DFT results

We ran r2SCAN+rVV10 on Ca2InBiAs (space group P21/m) and found that its avg. Bader charge (Ca) is 1.40 e, its avg. Bader charge (In) is -0.05 e, its avg. Bader charge (Bi) is -0.95 e and its avg. Bader charge (As) is -1.79 e.
We ran r2SCAN on In3Ga (space group Pmmn) and found that its ε2 at 0.5 eV excluding the intraband (Drude) term is 153, its ε2 at 0.75 eV excluding the intraband (Drude) term is 118, its ε2 at 1 eV excluding the intraband (Drude) term is 87, its ε2 at 1.25 eV excluding the intraband (Drude) term is 60, its ε2 at 1.5 eV excluding the intraband (Drude) term is 42 and its ε2 at 2 eV excluding the intraband (Drude) term is 21.
When Cr2Ni9Ir (space group P-1) is calculated with r2SCAN, the μ_0M_s is 0.42 T and the spin polarization at EF is -30 %.
When ThGaAl (space group P-6m2) is calculated with r2SCAN, the λ at the reflectance dip is 480 nm and the reflectance at the dip is 51 %.
We ran r2SCAN on Sr2F5 (space group Ibam) and found that its bulk modulus B0 is 75 GPa.
We ran r2SCAN on BaCu3Rh4O12 (space group Im-3) and found that its shortest Cu–O bond length is 1.86 Å, its shortest Rh–O bond length is 2.02 Å and its shortest Ba–O bond length is 2.73 Å.
When Zr2Ti3Co4 (space group P2_1/c) is calculated with r2SCAN, the atomic volume is 14.9 Å³/atom.
When Ba2Cu (space group I4/mmm) is calculated with r2SCAN+rVV10, the λ at the reflectance dip is 470 nm and the reflectance at the dip is 35 %.
We ran r2SCAN+rVV10 on K2TlTaTe4 (space group I-4) and found that its electron effective mass in the ab plane is 0.82 m₀ and its electron effective mass along c is 4.1 m₀.
When AgZn2WO6 (space group P1) is calculated with r2SCAN, the separation of the two highest valence bands in the VBM spin channel is 0.66 eV.
When LaMgNi2Ge2 (space group P-3m1) is calculated with r2SCAN, the C_abs/V of a small sphere in water (400–700 nm) is 19 μm²/μm³ and the C_abs/V of a small sphere in water (700–1350 nm) is 8.9 μm²/μm³.
We ran r2SCAN on Sc4GeC2S (space group P-6m2) and found that its VLT (10 nm film) is 34 %, its width of the hyperbolic frequency range is 0.58 eV and its average interband contribution to Im(ε) in the 800–2500 nm range is 5.0.
We ran r2SCAN on Ag2Zn5Ga4 (space group C2/m) and found that its atomic volume is 16.9 Å³/atom.
When YVO3 (space group C2/c) is calculated with r2SCAN+U, the effective mass of electrons at an angle of 13° to the crystallographic a axis is 11 m₀, the electron effective mass at 13° from c* is 18 m₀ and the effective electron mass in the b direction is 20 m₀.
When MgNiNpO6 (space group C2/c) is calculated with r2SCAN+U, the atomic volume is 11.4 Å³/atom.
When cubic Laves phase LuCo2 (space group Fd-3m) is calculated with r2SCAN, the λ at the reflectance dip is 400 nm and the reflectance at the dip is 49 %.